First-principles data

delafossite YCuO2 [R-3m], Sc substituting for Cu, 1 in 7 | HSE | unit cell dimension a 3.528 Å | c 17.27 Å | average distance from the dopant site to its 2 nearest neighbors 1.942 Å | ΔV_atom/V_atom 1.167 %
tetragonal V₅RhPt₄ [P4/mmm] | r²SCAN | unit cell dimension a 2.688 Å | c 19.22 Å | theoretical density 13.61 g cm⁻³ | ⟨dNN⟩ 2.673 Å | shortest interatomic distance 2.640 Å